## defect chalcopyrite cadmium gallium telluride (space group I-4, no. 82), +1.5% [001] uniaxial strain, lateral dimensions fixed
PBE results
E_strain: 0.477 meV atom⁻¹
stress along the uniaxial loading direction (positive for tension): 0.592 GPa

## beta-Si3N4 (space group P63/m), +3.6% uniaxial strain along [11-20]
PET-OMat-S (machine-learned potential) results
E_strain: 13.42 meV atom⁻¹
stress along the uniaxial loading direction (positive for tension): 11.43 GPa